Within r2SCAN, Cu2K2TeO6 (C2/m, monoclinic) is found to have an electron effective mass along b of 10 m₀ and an effective electron mass in the a direction of 23 m₀.

CsGeBrF2 (P2_1/m, monoclinic) was studied in r2SCAN+rVV10, where its effective electron mass in the a direction equals 0.30 m₀ and its electron effective mass along b equals 9.6 m₀.

InNa2KCl4 (P2/m, monoclinic) was studied in r2SCAN+rVV10, where its electron effective mass along b equals 0.58 m₀, its electron effective mass me* at 9° to [101] equals 0.63 m₀ and its electron effective mass me* at 12° to [10−1] equals 3.1 m₀.

Within r2SCAN, OsCs2H7 (C2/c, monoclinic) is found to have an electron effective mass at 13° from the a axis of 9.0 m₀, an electron effective mass along a direction 13° from the reciprocal axis c* of 21 m₀ and an electron effective mass along b of 44 m₀.

Within r2SCAN, ZnBiF5 (C2/c, monoclinic) is found to have a c-axis electron effective mass of 0.44 m₀, a conduction-band effective mass along the bc-plane normal of 0.87 m₀ and an electron effective mass along b of 1.0 m₀.

Within r2SCAN, CaZn2(AsO4)2·4H2O (Pc) is found to have an electron effective mass along b of 0.45 m₀, a c-axis electron effective mass of 0.46 m₀ and a conduction-band effective mass along the bc-plane normal of 0.66 m₀.

Within r2SCAN+U, TiCaF5 (P2_1/c, monoclinic) is found to have a c-axis electron effective mass of 5.9 m₀.

Within r2SCAN+U, Mo3Zn2O8 (P6_3mc, hexagonal) is found to have an in-plane (ab) electron effective mass of 7.4 m₀ and a c-axis electron effective mass of 14 m₀.

Within r2SCAN, Cs2N2O5 (Ima2, orthorhombic) is found to have a c-axis electron effective mass of 6.3 m₀, an effective electron mass in the a direction of 15 m₀ and an electron effective mass along b of 22 m₀.

Within r2SCAN+U, FeCsF4 (P4/nmm, tetragonal) is found to have an in-plane (ab) electron effective mass of 45 m₀.

Within r2SCAN, USr2Li3S6 (C2/m, monoclinic) is found to have an effective electron mass in the a direction of 5.2 m₀ and an electron effective mass along b of 11 m₀.

Li2PaO3 (Cmmm) was studied in r2SCAN, where its electron effective mass along b equals 0.50 m₀, its c-axis electron effective mass equals 0.70 m₀ and its effective electron mass in the a direction equals 0.78 m₀.

CaICl (C2/m, monoclinic) was studied in r2SCAN+rVV10, where its CB effective mass me* at 8° from the a* direction equals 3.8 m₀ and its effective electron mass m*e (⊥ to that direction) equals 0.86 m₀.

Within r2SCAN, AlCaSiO4F (C2/c, monoclinic) is found to have an electron effective mass me* at 6° from c of 0.42 m₀, an electron effective mass along b of 0.55 m₀ and a CB effective mass me* at 6° from the a* direction of 0.56 m₀.

GaFe2Cl8 (Cm, monoclinic) was studied in r2SCAN+U+rVV10, where its c-axis electron effective mass equals 4.7 m₀ and its electron effective mass along b equals 19 m₀.

Within r2SCAN, SrGe2O3S2 (P2_1/c, monoclinic) is found to have an electron effective mass me* at 21° to [101] of 0.38 m₀, an electron effective mass along b of 0.39 m₀ and an electron effective mass me* at 10° to [10−1] of 0.43 m₀.

KAsClF3 (P-1, triclinic) was studied in r2SCAN, where its electron effective mass at 9° from the a axis equals 2.8 m₀, its me* at 11° from the (010) plane normal equals 12 m₀ and its electron effective mass me* at 10° from c equals 31 m₀.

SrSnWO6 (P-31c) was studied in r2SCAN, where its in-plane (ab) electron effective mass equals 0.59 m₀ and its c-axis electron effective mass equals 17 m₀.

Within r2SCAN+rVV10, C6H4BrNO2 (P2_1/c, monoclinic) is found to have an electron effective mass along b of 5.2 m₀, a CB effective mass me* at 14° from the a* direction of 9.2 m₀ and an electron effective mass me* at 14° from c of 31 m₀.

CrFeCoO4 (Imma, orthorhombic) was studied in r2SCAN+U, where its electron effective mass along b equals 6.4 m₀, its c-axis electron effective mass equals 11 m₀ and its effective electron mass in the a direction equals 13 m₀.

RbCu2HfCl8 (P-1) was studied in r2SCAN+rVV10, where its electron effective mass at 2° from the b axis equals 5.8 m₀ and its electron effective mass me* at 12° to [10−1] equals 42 m₀.

Sr2K3Cl7 (I4/mmm, tetragonal) was studied in r2SCAN+rVV10, where its in-plane (ab) electron effective mass equals 0.48 m₀ and its c-axis electron effective mass equals 0.58 m₀.

Within r2SCAN+rVV10, C16H8I2N2O2 (P2_1/c, monoclinic) is found to have a c-axis electron effective mass of 4.4 m₀ and an electron effective mass along b of 12 m₀.

CoPb2TeO6 (R-3, rhombohedral) was studied in r2SCAN+U, where its in-plane (ab) electron effective mass equals 0.74 m₀ and its c-axis electron effective mass equals 0.51 m₀.

Pb2BaCs3Br9 (P-3m1, trigonal) was studied in r2SCAN+rVV10, where its in-plane (ab) electron effective mass equals 0.45 m₀ and its c-axis electron effective mass equals 0.71 m₀.

Within r2SCAN, TaTiAcO6 (C2, monoclinic) is found to have an electron effective mass me* at 5° from c of 3.0 m₀, an electron effective mass along b of 7.4 m₀ and a CB effective mass me* at 5° from the a* direction of 8.8 m₀.

C6H8N2O (P2_1/c, monoclinic) was studied in r2SCAN+rVV10, where its electron effective mass along b equals 1.4 m₀ and its electron effective mass at 3° from the a axis equals 21 m₀.

In4SeS3 (Pmn2_1, orthorhombic) was studied in r2SCAN+rVV10, where its effective electron mass in the a direction equals 0.30 m₀, its electron effective mass along b equals 0.46 m₀ and its c-axis electron effective mass equals 0.97 m₀.

HgCrO4 (P21/c) was studied in r2SCAN, where its electron effective mass at 10° from the a axis equals 1.3 m₀, its electron effective mass along b equals 5.7 m₀ and its electron effective mass along a direction 10° from the reciprocal axis c* equals 14 m₀.

RbAg2TeBr8 (P-1) was studied in r2SCAN+rVV10, where its electron effective mass along b equals 1.3 m₀ and its electron effective mass me* at 11° to [10−1] equals 9.1 m₀.

CsClO4 (Pnma, orthorhombic) was studied in r2SCAN, where its c-axis electron effective mass equals 0.54 m₀, its electron effective mass along b equals 0.57 m₀ and its effective electron mass in the a direction equals 0.57 m₀.

Within r2SCAN+U, TcCrO4Cl (P-1, triclinic) is found to have an electron effective mass at 3° from the b axis of 6.3 m₀, an electron effective mass at 17° from the a axis of 11 m₀ and an electron effective mass along a direction 11° from the reciprocal axis c* of 37 m₀.